Computed values

[harmonic transition-state theory on RPBE//rev-vdW-DF2] Rh(C₂H₅)(CO)₂* dissociation to Rh(C₂H₄)(CO)₂* + H* on the RhAl(110) surface exposing both Al and Rh (remark: the barrier may be too low, as DFT didn't follow the whole path): log10(kf/s⁻¹) at 200 °C = 8.6, log10(kf/s⁻¹) at 300 °C = 9.3, log10(kf/s⁻¹) at 400 °C = 9.8, log10 of the reverse rate coefficient in s⁻¹ per surface site at 300 °C, for unit coverages of the reacting species = 4.7
[ωB97M-V//ωB97X-D3(BJ)] gaseous ZnEt(vinyl), name: ethyl(vinyl)zinc (remark: the ion is at best metastable): Zn 4s character of the excess-electron orbital in the relaxed anion = 31 %, C 2p character of the excess-electron orbital in the relaxed anion = 14 %, C 2s character of the excess-electron orbital in the relaxed anion = 7 %, fraction of the relaxed anion's excess-electron orbital outside the occupied free-atom shells = 45 %, root-mean-square radius of the excess electron's orbital at the optimized anion geometry = 2.9 Å
[HSE06 + transition-state theory with r²SCAN prefactors] a-In-Ga-Zn-O (In:Ga:Zn = 2:1:3) containing an H_i defect, realization no. 1 of the 162-atom cell (remark: a learned potential made the glass; the activation energy is too high, to judge by measurements): diffusion activation energy of the defect (charge state +1, 100–400 °C) = 1.36 eV, log10 D0 (cm²/s), q = +1, 100–400 °C = -1.6
[ωB97M-V/SMD//B3LYP-D4 with no outer waters] [Mn(NO₃)(OH)(H₂O)₄] in aqueous solution, octahedral, sextet, ligand bound by 1 O; ligand, in any protonation state: nitrate: highest occupied orbital eigenvalue εH = -8.657 eV, LUMO level (possibly a diffuse orbital) = 0.562 eV, continuum solvation free energy ΔG_solv = -191.2 kJ mol⁻¹, dipole moment = 14.12 D
[DFT (r2SCAN)] melt-quenched amorphous InGaZnO₄ (quench rate 3 K/ps), O atom (bonded to 1 In, 1 Ga and 1 Zn; 3.81 Å from the defect) at an O vacancy holding one H (charge -1; as H on metal; the missing O was bonded to 2 In and 1 Zn; nearest metals In at 1.8 Å, In at 1.8 Å, Zn at 2.0 Å, Ga at 3.0 Å and Ga at 3.4 Å) (remark: not checked against measurements; a learned potential made the glass; metals trap two of the electrons, and in HSE06 such forms are almost never as stable as charge +1; without the cell's charged background, about 0.2 eV higher per unit of positive charge; with the core hole its sign may differ): O 1s binding energy shift in the initial-state approximation, relative to the O mean in the pristine film = -0.24 eV, change in the atom's initial-state O 1s binding energy on introducing the defect = 0.01 eV
[r²SCAN on r²SCAN+rVV10 geometries] Si₄₀C₄₄H₆₀ model of a-SiC:H at 42 at% H, reaction Si-Si + H2O → Si-OH + H-Si of one molecule with one Si-Si bond, at one 2.39 Å bond picked for a low transition state, with the attacked Si bonded to 2 C and 2 Si, and the leaving Si to 1 H, 2 C and 1 Si at angles of 98°, 116° and 116° to the bond (remark: not checked against measurements; the glass is a bond-switching model): pre-reaction complex (PRC) formation energy from the free gas molecule and the empty glass host = 0.00 eV
[ωB97M-V//ωB97X-D3(BJ)] WBr₃⁻ formation by gas-phase elimination of atomic O from WOBr₃⁻ (remark: not checked against measurements): dissociation energy (T = 0 K) = 7.49 eV
[HSE06 on r²SCAN+rVV10 geometries] isolated slab with 6 metal-atom layers built from bulk P21/c ZrO₂ in the (010) orientation, 1 O replaced by 2 F apiece on each surface per 27 Å² cell (remark: not checked against measurements; the k-mesh can miss a band edge): energy from the valence band maximum to the vacuum level (average of both surfaces) = 9.11 eV, mean of the top- and bottom-surface EAs = 3.64 eV, calculated VBM–CBM gap (counting any surface states) = 5.48 eV
[r²SCAN+rVV10] hydroxylated (101) face of α-cristobalite SiO₂ with 4.9 OH nm⁻² present as single silanols, gain peak (mostly the C-H stretch of CH bonded to two C and Hf) in the infrared difference spectrum (after less before, reacting groups only, field normal to the surface, 20 cm-1 line width) of the step O-H* + Hf(MeCp)2Me(OMe) → O-Hf(MeCp)2(OMe)* + CH4, 1.6 nm² surface cell (remark: not checked against measurements; the product may have lower forms): ΔIIR gained per cell (equal-height single line) = 2.2 km/mol
[transition-state theory on r²SCAN+rVV10] bare Ru(0001), reaction toluidine → C7H8N* + H* (by C-H scission; toluidine = p-toluidine), 1.01 nm² cell, gas at 10 Pa (remark: this method missed its lab check on sticking probabilities; assumes that the H is carried off): log10 of the net rate per site in s⁻¹ at 150 °C, ignoring competing reactions = 4.2, log10 of the net rate per site in s⁻¹ at 250 °C, ignoring competing reactions = 4.3, log10 of the net rate per site in s⁻¹ at 350 °C, ignoring competing reactions = 4.3, log10 of the net rate per site in s⁻¹ at 450 °C, ignoring competing reactions = 4.3
[r²SCAN with half a core hole] am-In₂O₃, O atom (neighbours In at 2.11 Å (which has 5 O), In at 2.12 Å (6 O), In at 2.13 Å (6 O), In at 2.34 Å (6 O)), quenched sample no. 3, free of defects, convolved with a 1 eV broadening function, energies calibrated on the observed peak of ZnO (remark: such values missed their lab check; a learned potential made the glass): O K-edge onset energy (σ = 0.25 Mb) = 531.68 eV, centroid energy of the O K-edge absorption spectrum between 528 and 548 eV = 538.26 eV, E_peak (O K-edge XAS, peak 1 of 3) = 533.6 eV, absorption peak position E_peak at the O K edge (peak 2 of 3) = 539.7 eV, O K-edge absorption peak energy (3rd of 3 peaks) = 546.0 eV
[r²SCAN ΔSCF on HSE06 geometries] HfO₂/SiO₂/Si(110), Si atom (bonded to 4 O at 1.61 to 1.63 Å; 2.4 Å into the amorphous SiO2 from the Si/SiO2 interface at the channel's lower face) in a stack (remark: atoms' shifts narrowly missed their lab check; one small model of the interface; the frozen core made Si's shifts 12% too large in test molecules; includes this model's interface dipole): Si 2p BE shift (reference: mean Si⁰ peak position inside the Si layer) = 3.32 eV